According to SevenNet-l3i5 (machine-learned potential), HfTiN (Pmn21) has a compression modulus of 187 GPa.
According to SevenNet-l3i5 (machine-learned potential), Ga2Al2GeO8 (C2/m) has a compression modulus of 158 GPa.
At the MACE-MPA-0 (machine-learned potential) level, W2Co2BP (Pmn21) shows a compression modulus of 331 GPa.
According to DFT (PBE), Al6SbP2As3 (P31m) has a compression modulus of 68 GPa.
At the PET-OMat-S (machine-learned potential) level, CoPt2Ni3 (C2/m) shows a compression modulus of 207 GPa.
At the MACE-MPA-0+D3(BJ) (machine-learned potential) level, Ag4Zn2Si2S5O3 (P1) shows a compression modulus of 56 GPa.
According to GFN1-xTB (tight binding), ScTi3N4 (Cmmm) has a compression modulus of 175 GPa.
According to EAM (force field), FePtNi6 (P4/mmm) has a compression modulus of 186 GPa.
According to GFN1-xTB (tight binding), Cu6Br5Cl (P31m) has a compression modulus of 52 GPa.
According to MACE-MPA-0 (machine-learned potential), ZrHf2TiN4 (Cm) has a compression modulus of 264 GPa.
According to PET-MAD-S 1.6 (machine-learned potential), HfZr2W3N6 (P3) has a compression modulus of 284 GPa.
At the Stillinger-Weber (force field) level, Zn3CdSSeTe2 (Pmm2) shows a compression modulus of 68 GPa.
At the DFT (PBE) level, In2Ga2AlP5 (R3m) shows a compression modulus of 69 GPa.
According to MACE-MPA-0 (machine-learned potential), Al3In2Ga3N8 (P-4) has a compression modulus of 171 GPa.
According to DFT (PBE), Al7Ga (Fm-3m) has a compression modulus of 73 GPa.
At the DFT (PBE) level, NaYBi (I4/mmm) shows a compression modulus of 36 GPa.